Calculated properties

AlHf$_{2}$N MAX phase was studied in DFT-PBEsol, where its magnetization M equals 0.00 μB per atom.